r2SCAN run on B31 NiSi, +1.5% axial strain in the [010] direction finished: mean density of states in a window of roughly ±0.2 eV centred on EF = 0.249 states/eV per atom, ΔE vs. the undeformed cell = 1.220 meV atom⁻¹, uniaxial tensile stress (negative in compression) = 2.247 GPa
r2SCAN run on Hg3In3As2PSe3 (Cm), +1.5% biaxial strain in the (010) plane finished: distance from phosphorus to the furthest atom in its first coordination sphere = 2.587 angstrom, out-of-plane strain normal to (010) = -1.268 %
PBEsol run on KIrTe2 (No. 164) finished: average volume per atom = 27.7 A^3/atom
HSE06 run on Zn2ScNO2 (Cmc21), on the lattice of Zn2GaNO2 finished: lowest Γ-point phonon frequency excluding acoustic modes (imaginary reported as negative) = 108.6 cm^-1
HSE06 run on Sc4As3Se (Pm-3m) finished: formation energy = -1.69 eV atom⁻¹
vdW-DF3-opt2 run on HfZrO4 (P-4m2), at 2.5 GPa finished: calculated bandgap energy = 4.25 eV
HSE06 run on TiNbGe2Si2 (No. 5) finished: calculated bandgap energy = 0.00 eV
PBEsol run on Li2PtH6 (No. 225), (001) biaxial strain, ε∥ = +3.6%, ε⊥ = 0 finished: ΔE vs. the undeformed cell = 4.551 meV atom⁻¹, mean in-plane stress (negative in compression) = 2.585 GPa
r2SCAN run on Rh3CuAl2 (P4/mmm) finished: lattice parameter a = 2.967 angstrom, c = 8.879 angstrom, mass per unit volume = 9.052 g/cm3, mean nearest-neighbour distance = 2.543 angstrom, mean separation ⟨d⟩ between copper and its 14 closest neighbors = 2.742 angstrom
PBEsol run on InAlPAs (No. 156), sheared by +3% between the [1-100] and [0001] axes finished: ΔE vs. the undeformed cell = 1.849 meV atom⁻¹, τ = 0.821 GPa
PET-OMAD-S (machine-learned potential) run on ScNaTe2 (No. 113), in the ScAgTe2 lattice (remark: without LO-TO splitting) finished: top zone-centre optical mode = 285 cm^-1
r2SCAN+D3(BJ)-ATM run on BaSrBiTaO6 (R3) (remark: doubtful) finished: hole effective mass (harmonic mean over directions) = 0.541 m_0